Simulation summary

## gamma-MnS, P = 6 GPa
DFT-r2SCAN results
remark: not the ground state
electronic density of states near the Fermi level (within about 0.2 eV): 0.801 states/eV per atom
⟨v<sub>F</sub>⟩: 2.880 10⁵ m/s
degree of spin polarisation around E<sub>F</sub>: -36.67 %
maximum spin magnetic moment on a single atom: 2.226 μB
experiment: MnS (wurtzite, P63mc) at ambient pressure: ordered moment 5 μB (for Mn)

## Co<sub>5</sub>Ni (#65), under uniaxial strain of +1.6% in the [100] direction
v2-sregTM results
electronic density of states near the Fermi level (within about 0.2 eV): 1.011 states/eV per atom
degree of spin polarisation around E<sub>F</sub>: -72.13 %
maximum spin magnetic moment on a single atom: 1.786 μB

## Fe<sub>2</sub>MnNi (#123), -1.6% isotropic strain within the (001) plane
OFR2 results
remark: doubtful
electronic density of states near the Fermi level (within about 0.2 eV): 0.940 states/eV per atom
⟨v<sub>F</sub>⟩: 3.387 10⁵ m/s
degree of spin polarisation around E<sub>F</sub>: 12.72 %
maximum spin magnetic moment on a single atom: 1.986 μB

## Ag<sub>2</sub>S<sub>3</sub> (#166)
HSE06+D3(BJ) results
electronic density of states near the Fermi level (within about 0.2 eV): 0.312 states/eV per atom

## OPRuY (#129)
r2SCAN+SOC results
electronic density of states near the Fermi level (within about 0.2 eV): 0.273 states/eV per atom

## CdCu2ZnO4 (Pmmm)
LDA+U results
electronic density of states near the Fermi level (within about 0.2 eV): 0.351 states/eV per atom

## CuPdTi<sub>4</sub> (#123)
vdW-DF3-opt1 results
electronic density of states near the Fermi level (within about 0.2 eV): 0.558 states/eV per atom

## Ga<sub>2</sub>VZn (#119), [001] axis strained by +2.4%, remaining dimensions unchanged
LAK results
electronic density of states near the Fermi level (within about 0.2 eV): 0.404 states/eV per atom
⟨v<sub>F</sub>⟩: 4.482 10⁵ m/s

## Cu<sub>5</sub>In<sub>4</sub>Pt (#156), at the lattice parameters of PtCu<sub>5</sub>Al<sub>4</sub>
GAM results
electronic density of states near the Fermi level (within about 0.2 eV): 0.314 states/eV per atom

## full-Heusler Co<sub>2</sub>GaMn, +2.4% isotropic strain within the (001) plane
DFT-PBEsol results
electronic density of states near the Fermi level (within about 0.2 eV): 0.635 states/eV per atom
⟨v<sub>F</sub>⟩: 1.837 10⁵ m/s
degree of spin polarisation around E<sub>F</sub>: 65.53 %
maximum spin magnetic moment on a single atom: 2.649 μB
energy relative to the unstrained structure: 8.909 meV per atom
average of the two in-plane principal stresses (tension taken as positive): 5.605 GPa
experiment: unstrained Co2GaMn (L21, Fm-3m): ordered moment 3 μB (for Mn)

## Cr<sub>3</sub>Re<sub>4</sub> (#139), at the lattice parameters of Cr<sub>3</sub>Mn<sub>4</sub>
DFT-PBEsol results
electronic density of states near the Fermi level (within about 0.2 eV): 0.856 states/eV per atom

## anti-rutile NTi<sub>2</sub>
DFT (LDA) results
electronic density of states near the Fermi level (within about 0.2 eV): 0.502 states/eV per atom

## Ni<sub>4</sub>Ti<sub>3</sub> (#139)
DFT-HSE06 results
electronic density of states near the Fermi level (within about 0.2 eV): 0.629 states/eV per atom

## Fe<sub>4</sub>ReV (#216)
DFT-r2SCAN results
electronic density of states near the Fermi level (within about 0.2 eV): 0.946 states/eV per atom
degree of spin polarisation around E<sub>F</sub>: -1.11 %
Hill shear modulus: 103.6 GPa
polycrystalline Young's modulus (Hill): 260.4 GPa
stiffness matrix element C11: 307.6 GPa
stiffness matrix element C12: 114.1 GPa

## Ge<sub>2</sub>IrY (#63)
rev-vdW-DF2 results
electronic density of states near the Fermi level (within about 0.2 eV): 0.433 states/eV per atom

## Ag<sub>3</sub>Cl<sub>2</sub>S (#71)
vdW-DF-cx results
electronic density of states near the Fermi level (within about 0.2 eV): 0.434 states/eV per atom